We ran r²SCAN + Landauer transport on interstitial O at the asymmetric 52.2° grain boundary (3 -4 0)/(2 -11 10) (Σ75) in fcc Cu (site ranked 3 of 96 from the most stable by a learned potential, 1.04 solute atoms per nm²) (remark: this method missed its lab check on pure metals' clean boundaries; may depend on the cell's size) and found that its additional specific resistance due to the solute is 0.12 fΩ m², its area-normalized resistance is 0.316 fΩ m², its mean electron reflectivity is 26.9 % and its Landauer conductance per unit cross-sectional area is 0.8535 ×10¹⁵ S/m².
When H solute at the (10-12)[1-210] STGB in hcp Ru (interstitial, 5.84 solute atoms per nm²) is calculated with LAK + Landauer transport (remark: the same calculation in r2SCAN missed its lab check on pure metals' clean boundaries), the additional specific resistance due to the solute is 0.003 fΩ m², the area-normalized resistance is 0.552 fΩ m², the mean electron reflectivity is 49.1 % and the Landauer conductance per unit cross-sectional area is 0.8892 ×10¹⁵ S/m².
When C solute at the Σ5(001) twist GB in bcc Mo (interstitial, 1.01 solute atoms per nm²) is calculated with PBEsol + Landauer transport (remark: the same calculation in r2SCAN missed its lab check on pure metals' clean boundaries; may not be converged), the additional specific resistance due to the solute is 0.020 fΩ m², the area-normalized resistance is 1.09 fΩ m², the mean electron reflectivity is 58.1 % and the Landauer conductance per unit cross-sectional area is 0.5325 ×10¹⁵ S/m².